Calculated properties

LAK on r2SCAN geometries predicts that an H atom (neighbours In at 2.45 Å (which has 4 O); nearest O at 2.40 and 2.61 Å; H at 0.766 Å) at an O vacancy holding two H (charge +1; as H2; the missing O was bonded to 2 In, 1 Ga and 1 Zn; nearest metals Ga at 2.0 Å, Zn at 2.6 Å, In at 2.8 Å, In at 3.1 Å and In at 3.6 Å) in amorphous phase of In-Ga-Zn-O with 3:2:1 cation stoichiometry (remark: a learned potential made the glass; it may ionize in a larger cell; this form is never the stable one in HSE06) has a net s spin on the atom (in its PAW sphere) of 0.035 electrons.
LAK on r2SCAN geometries gives an O atom (neighbours Ga at 1.86 Å (which has 4 O), Ga at 1.93 Å (5 O), In at 2.20 Å (4 O); 3.37 Å from the defect) at an O vacancy (charge +1; the missing O was bonded to 2 In and 1 Ga; nearest metals In at 2.0 Å, In at 2.1 Å, Ga at 2.8 Å, Zn at 3.7 Å and Ga at 3.8 Å) in amorphous phase of In-Ga-Zn-O with 2:1:1 cation stoichiometry (remark: a learned potential made the glass; this form is never the stable one in HSE06) a net s spin on the atom (in its PAW sphere) of 0.005 electrons and a net p spin on the atom (in its PAW sphere) of 0.050 electrons.
HSE06 on r2SCAN geometries gives a Zn atom (neighbours O at 1.96, 1.97, 1.98 and 2.06 Å; H at 1.85 Å; nearest metal Ga at 2.96 Å; 1.85 Å from the defect) at an O vacancy holding one H (charge 0; as H on metal; the missing O was bonded to 2 Ga and 1 Zn; nearest metals Ga at 1.6 Å, Ga at 1.8 Å, Zn at 2.2 Å, Ga at 2.9 Å and Ga at 3.1 Å) in amorphous Ga-Zn oxide (Ga:Zn = 5:1) (remark: a learned potential made the glass; it may ionize in a larger cell; this form is never the stable one in HSE06) a net s spin on the atom (in its PAW sphere) of 0.007 electrons, a net p spin on the atom (in its PAW sphere) of 0.007 electrons and a net d spin on the atom (in its PAW sphere) of 0.006 electrons.
LAK on r2SCAN geometries predicts that an O atom (neighbours Zn at 1.92 Å (which has 4 O), Zn at 2.02 Å (4 O), Zn at 2.04 Å (4 O), In at 2.16 Å (5 O); 2.46 Å from the defect) at interstitial H (charge 0; as H on metal; nearest metals Zn at 1.8 Å, Zn at 1.8 Å, Zn at 2.4 Å, Zn at 3.0 Å and Zn at 3.1 Å) in amorphous In-Zn mixed oxide with a molar In-to-Zn ratio of 1:3 (remark: a learned potential made the glass; the structure isn't a minimum in HSE06; this form is never the stable one in HSE06) has a net s spin on the atom (in its PAW sphere) of 0.003 electrons and a net p spin on the atom (in its PAW sphere) of 0.091 electrons.
HSE06 on r2SCAN geometries predicts that a Ga atom (neighbours O at 1.91, 1.92 and 1.93 Å; H at 1.73 Å; nearest metal Zn at 2.61 Å; 1.73 Å from the defect) with the most spin in its sphere at an O vacancy holding one H (charge 0; as H on metal; the missing O was bonded to 2 Ga and 1 Zn; nearest metals Ga at 1.8 Å, Zn at 2.0 Å, Ga at 2.4 Å, Zn at 2.5 Å and Zn at 3.1 Å) in amorphous phase of In-Ga-Zn-O with 1:3:6 cation stoichiometry (remark: a learned potential made the glass; it may ionize in a larger cell; this form is never the stable one in HSE06) has a net s spin on the atom (in its PAW sphere) of 0.060 electrons, a net p spin on the atom (in its PAW sphere) of 0.084 electrons and a net d spin on the atom (in its PAW sphere) of 0.018 electrons.
HSE06 on r2SCAN geometries predicts that a Ga atom (neighbours O at 1.79, 1.81 and 1.83 Å; nearest metal Ga at 2.92 Å; 1.91 Å from the defect) at an O vacancy (charge +1; the missing O was bonded to 2 Ga and 1 Zn; nearest metals Ga at 1.8 Å, Ga at 1.9 Å, Zn at 2.2 Å, Zn at 3.6 Å and Zn at 3.7 Å) in amorphous In-Ga-Zn oxide (In:Ga:Zn = 1:4:1) (remark: a learned potential made the glass; this form is never the stable one in HSE06) has a net s spin on the atom (in its PAW sphere) of 0.029 electrons, a net p spin on the atom (in its PAW sphere) of 0.055 electrons and a net d spin on the atom (in its PAW sphere) of 0.012 electrons.
r2SCAN predicts that a Ga atom (neighbours O at 1.82, 1.84 and 1.94 Å; nearest metal In at 3.14 Å; 1.57 Å from the defect) with the most spin in its sphere at an O vacancy (charge +1; the missing O was bonded to 2 In and 1 Ga; nearest metals Ga at 1.6 Å, In at 2.5 Å, In at 2.6 Å, Zn at 2.9 Å and Ga at 2.9 Å) in amorphous phase of In-Ga-Zn-O with 2:3:1 cation stoichiometry (remark: a learned potential made the glass; this form is never the stable one in HSE06) has a net s spin on the atom (in its PAW sphere) of 0.102 electrons, a net p spin on the atom (in its PAW sphere) of 0.097 electrons and a net d spin on the atom (in its PAW sphere) of 0.011 electrons.
r2SCAN predicts that an O atom (neighbours Ga at 1.82 Å (which has 4 O), Zn at 1.87 Å (4 O), Zn at 1.98 Å (4 O); 2.62 Å from the defect) at interstitial H (charge 0; as H on metal; nearest metals Zn at 1.8 Å, Zn at 1.8 Å, Zn at 3.4 Å, Zn at 3.4 Å and Ga at 3.5 Å) in amorphous InGaZnO4 with a low mass density of 5.53 g cm⁻³ (remark: a learned potential made the glass; this form is never the stable one in HSE06) has a net s spin on the atom (in its PAW sphere) of 0.003 electrons and a net p spin on the atom (in its PAW sphere) of 0.070 electrons.
r2SCAN predicts that an O atom (neighbours Ga at 1.89 Å (which has 4 O), Ga at 1.95 Å (3 O), In at 2.16 Å (5 O), In at 2.28 Å (7 O); 3.01 Å from the defect) at an O vacancy holding one H (charge 0; as H on metal; the missing O was bonded to 2 Ga; nearest metals Ga at 1.6 Å, Ga at 1.9 Å, Ga at 2.6 Å, In at 3.2 Å and Ga at 3.5 Å) in amorphous In-Ga mixed oxide with a molar In-to-Ga ratio of 1:2 (remark: a learned potential made the glass; it may ionize in a larger cell; this form is never the stable one in HSE06) has a net s spin on the atom (in its PAW sphere) of 0.007 electrons and a net p spin on the atom (in its PAW sphere) of 0.030 electrons.
LAK on r2SCAN geometries gives a Zn atom (neighbours O at 1.91, 2.00, 2.05 and 2.16 Å; H at 1.76 Å; nearest metal Zn at 2.88 Å; 1.76 Å from the defect) at interstitial H (charge 0; as H on metal; nearest metals Zn at 1.8 Å, Zn at 1.9 Å, Ga at 2.5 Å, Ga at 3.2 Å and Zn at 3.5 Å) in amorphous Ga-Zn mixed oxide with a molar Ga-to-Zn ratio of 1:1 (remark: a learned potential made the glass; the structure isn't a minimum in HSE06; this form is never the stable one in HSE06) a net s spin on the atom (in its PAW sphere) of -0.009 electrons, a net p spin on the atom (in its PAW sphere) of 0.005 electrons and a net d spin on the atom (in its PAW sphere) of 0.066 electrons.
HSE06 on r2SCAN geometries predicts that an H atom (neighbours Ga at 1.60 Å (which has 3 O), Ga at 2.00 Å (3 O); nearest O at 2.62 and 2.83 Å) at an O vacancy holding one H (charge 0; as H on metal; the missing O was bonded to 3 Ga; nearest metals Ga at 1.6 Å, Ga at 2.1 Å, Ga at 2.1 Å, Zn at 3.4 Å and Ga at 3.5 Å) in amorphous Ga-Zn mixed oxide with a molar Ga-to-Zn ratio of 2:1 (remark: a learned potential made the glass; this form is never the stable one in HSE06) has a net s spin on the atom (in its PAW sphere) of 0.017 electrons.
LAK on r2SCAN geometries gives an H atom (neighbours In at 1.77 Å (which has 4 O), Ga at 2.02 Å (4 O); nearest O at 2.36 and 2.60 Å) at an O vacancy holding two H (charge +1; as two H on metals; the missing O was bonded to 1 In and 3 Zn; nearest metals Zn at 2.0 Å, Zn at 2.1 Å, In at 2.2 Å, Zn at 2.8 Å and Zn at 3.3 Å) in amorphous phase of In-Ga-Zn-O with 3:1:1 cation stoichiometry (remark: a learned potential made the glass; the structure isn't a minimum in HSE06; this form is never the stable one in HSE06) a net s spin on the atom (in its PAW sphere) of 0.035 electrons.
HSE06 on r2SCAN geometries gives an In atom (neighbours O at 2.11, 2.16, 2.19, 2.30, 2.31 and 2.33 Å; nearest metal Zn at 3.01 Å; 4.56 Å from the defect) at an O vacancy (charge +1; the missing O was bonded to 1 Ga and 2 Zn; nearest metals Zn at 1.8 Å, Ga at 1.9 Å, Zn at 2.3 Å, Zn at 3.5 Å and Zn at 3.6 Å) in amorphous In-Ga-Zn oxide (In:Ga:Zn = 1:1:4) (remark: a learned potential made the glass; this form is never the stable one in HSE06) a net s spin on the atom (in its PAW sphere) of 0.002 electrons, a net p spin on the atom (in its PAW sphere) of 0.002 electrons and a net d spin on the atom (in its PAW sphere) of 0.001 electrons.
LAK on r2SCAN geometries gives an H atom (neighbours Ga at 1.64 Å (which has 4 O), Ga at 1.83 Å (4 O); nearest O at 2.41 and 2.60 Å) at an O vacancy holding one H (charge 0; as H on metal; the missing O was bonded to 3 Ga; nearest metals Ga at 1.7 Å, Ga at 1.9 Å, Ga at 2.2 Å, In at 3.1 Å and Ga at 3.4 Å) in amorphous In-Ga oxide (In:Ga = 1:5) (remark: a learned potential made the glass; this form is never the stable one in HSE06) a net s spin on the atom (in its PAW sphere) of 0.003 electrons.
HSE06 on r2SCAN geometries predicts that an In atom (neighbours O at 2.03, 2.05, 2.10 and 2.12 Å; nearest metal In at 3.18 Å; 2.35 Å from the defect) at an O vacancy (charge +1; the missing O was bonded to 4 In; nearest metals In at 2.0 Å, In at 2.3 Å, In at 2.4 Å, In at 2.6 Å and In at 3.7 Å) in amorphous phase of In-Ga-Zn-O with 5:1:3 cation stoichiometry (remark: a learned potential made the glass; it may ionize in a larger cell; this form is never the stable one in HSE06) has a net s spin on the atom (in its PAW sphere) of 0.006 electrons, a net p spin on the atom (in its PAW sphere) of 0.002 electrons and a net d spin on the atom (in its PAW sphere) of 0.002 electrons.
HSE06 on r2SCAN geometries predicts that a Ga atom (neighbours O at 1.88, 1.88, 1.91, 2.02 and 2.12 Å; nearest metal Ga at 2.98 Å; 2.51 Å from the defect) at interstitial H (charge 0; as H on metal; nearest metals Ga at 1.8 Å, Ga at 2.5 Å, Ga at 2.5 Å, Ga at 2.8 Å and Ga at 3.0 Å) in amorphous Ga2O3 (remark: a learned potential made the glass; this form is never the stable one in HSE06) has a net s spin on the atom (in its PAW sphere) of -0.002 electrons, a net p spin on the atom (in its PAW sphere) of -0.003 electrons and a net d spin on the atom (in its PAW sphere) of 0.000 electrons.
HSE06 on r2SCAN geometries predicts that an In atom (neighbours O at 2.04, 2.12, 2.16, 2.19 and 2.20 Å; nearest metal Zn at 3.03 Å; 3.57 Å from the defect) at an O vacancy holding two H (charge +1; as two H on metals; the missing O was bonded to 2 In and 2 Zn; nearest metals Zn at 1.9 Å, In at 2.1 Å, In at 2.3 Å, Zn at 3.0 Å and Zn at 3.4 Å) in amorphous In-Zn mixed oxide with a molar In-to-Zn ratio of 1:2 (remark: a learned potential made the glass; this form is never the stable one in HSE06) has a net s spin on the atom (in its PAW sphere) of -0.001 electrons, a net p spin on the atom (in its PAW sphere) of -0.001 electrons and a net d spin on the atom (in its PAW sphere) of 0.001 electrons.
r2SCAN predicts that an O atom (neighbours Zn at 2.01 Å (which has 4 O), In at 2.13 Å (4 O), In at 2.17 Å (5 O), Zn at 2.24 Å (5 O); 3.65 Å from the defect) at an O vacancy (charge +1; the missing O was bonded to 3 In; nearest metals In at 2.1 Å, In at 2.2 Å, In at 2.6 Å, In at 3.3 Å and Zn at 3.5 Å) in amorphous phase of In-Ga-Zn-O with 2:1:2 cation stoichiometry (remark: a learned potential made the glass; this form is never the stable one in HSE06) has a net s spin on the atom (in its PAW sphere) of 0.004 electrons and a net p spin on the atom (in its PAW sphere) of 0.051 electrons.
LAK on r2SCAN geometries predicts that an H atom (neighbours Zn at 1.61 Å (which has 3 O), Zn at 1.68 Å (3 O); nearest O at 2.61 and 2.89 Å) at an O vacancy holding one H (charge 0; as H on metal; the missing O was bonded to 1 Ga and 3 Zn; nearest metals Ga at 2.0 Å, Zn at 2.0 Å, Zn at 2.3 Å, Zn at 2.6 Å and Ga at 3.5 Å) in amorphous Ga-Zn mixed oxide with a molar Ga-to-Zn ratio of 1:2 (remark: a learned potential made the glass; this form is never the stable one in HSE06) has a net s spin on the atom (in its PAW sphere) of 0.006 electrons.
LAK on r2SCAN geometries predicts that an O atom (neighbours Ga at 1.80 Å (which has 4 O), Ga at 1.84 Å (3 O), In at 2.21 Å (6 O); 2.9 Å from the defect) at an O vacancy (charge +1; the missing O was bonded to 1 In, 1 Ga and 2 Zn; nearest metals Ga at 1.9 Å, Zn at 2.2 Å, Zn at 2.2 Å, In at 2.9 Å and Ga at 3.2 Å) in amorphous In-Ga-Zn oxide (In:Ga:Zn = 4:2:3) (remark: a learned potential made the glass; this form is never the stable one in HSE06) has a net s spin on the atom (in its PAW sphere) of 0.004 electrons and a net p spin on the atom (in its PAW sphere) of 0.044 electrons.
HSE06 on r2SCAN geometries gives a Zn atom (neighbours O at 1.95, 2.00 and 2.03 Å; nearest metal Zn at 2.76 Å; 1.91 Å from the defect) with the most spin in its sphere at an O vacancy (charge +1; the missing O was bonded to 4 Zn; nearest metals Zn at 1.8 Å, Zn at 1.9 Å, Zn at 2.4 Å, Zn at 3.0 Å and Zn at 3.1 Å) in amorphous Ga-Zn mixed oxide with a molar Ga-to-Zn ratio of 1:5 (remark: a learned potential made the glass; this form is never the stable one in HSE06) a net s spin on the atom (in its PAW sphere) of 0.075 electrons, a net p spin on the atom (in its PAW sphere) of 0.059 electrons and a net d spin on the atom (in its PAW sphere) of 0.002 electrons.
r2SCAN predicts that a Ga atom (neighbours O at 1.79, 1.81 and 1.82 Å; nearest metal In at 2.85 Å; 1.85 Å from the defect) with the most spin in its sphere at an O vacancy (charge +1; the missing O was bonded to 1 In and 2 Ga; nearest metals Ga at 1.8 Å, In at 2.3 Å, Ga at 3.0 Å, Zn at 3.1 Å and Ga at 3.4 Å) in amorphous phase of In-Ga-Zn-O with 1:1:2 cation stoichiometry (remark: a learned potential made the glass; it may ionize in a larger cell; this form is never the stable one in HSE06) has a net s spin on the atom (in its PAW sphere) of 0.055 electrons, a net p spin on the atom (in its PAW sphere) of 0.066 electrons and a net d spin on the atom (in its PAW sphere) of 0.012 electrons.
HSE06 on r2SCAN geometries predicts that an In atom (neighbours O at 2.03, 2.15, 2.16, 2.16 and 2.30 Å; nearest metal Ga at 3.08 Å; 6.15 Å from the defect) at an O vacancy (charge +1; the missing O was bonded to 3 In and 1 Zn; nearest metals In at 2.3 Å, In at 2.4 Å, Zn at 2.5 Å, In at 2.8 Å and Ga at 3.0 Å) in amorphous phase of In-Ga-Zn-O with 2:1:3 cation stoichiometry (remark: a learned potential made the glass; this form is never the stable one in HSE06) has a net s spin on the atom (in its PAW sphere) of 0.001 electrons, a net p spin on the atom (in its PAW sphere) of -0.001 electrons and a net d spin on the atom (in its PAW sphere) of 0.001 electrons.
LAK on r2SCAN geometries gives a Ga atom (neighbours O at 1.87, 1.94, 2.00, 2.00 and 2.03 Å; nearest metal Ga at 2.95 Å; 1.85 Å from the defect) at an O vacancy (charge +1; the missing O was bonded to 3 Ga; nearest metals Ga at 1.8 Å, Ga at 1.9 Å, Ga at 2.1 Å, Zn at 2.7 Å and Ga at 3.6 Å) in amorphous phase of In-Ga-Zn-O with 1:2:1 cation stoichiometry (remark: a learned potential made the glass; this form is never the stable one in HSE06) a net s spin on the atom (in its PAW sphere) of 0.001 electrons, a net p spin on the atom (in its PAW sphere) of 0.007 electrons and a net d spin on the atom (in its PAW sphere) of 0.009 electrons.